First-principles data

| Formula | Functional | Remark | Result |
|---|---|---|---|
| single Ni atom adsorbed on monolayer 1T-PtSe2 | r2SCAN+rVV10 | - | distance to the nearest Se atom (at the easiest hop's saddle) 2.18 Å; height above the clean surface's outermost atom (at the easiest hop's saddle) 0.99 Å; Bader charge (at the easiest hop's saddle) 0.33 e; magnitude of its Hirshfeld spin moment (at the easiest hop's saddle) 0.00 μB |
| Ta monomer on monolayer WSe2 | r2SCAN+rVV10 | the adatom is metastable, as it's lower once it enters or rearranges the surface | distance to the nearest Se atom (at its lowest site) 2.52 Å; height above the clean surface's outermost atom (at its lowest site) 1.60 Å; Bader charge (at its lowest site) 0.72 e; magnitude of its Hirshfeld spin moment (at its lowest site) 3.02 μB |
| single Co atom adsorbed on monolayer 1T-HfSe2 | r2SCAN+rVV10 | functionals disagree on its spin | distance to the nearest Se atom (at its lowest site) 2.30 Å; height above the clean surface's outermost atom (at its lowest site) 0.29 Å; Bader charge (at its lowest site) 0.18 e; magnitude of its Hirshfeld spin moment (at its lowest site) 1.37 μB |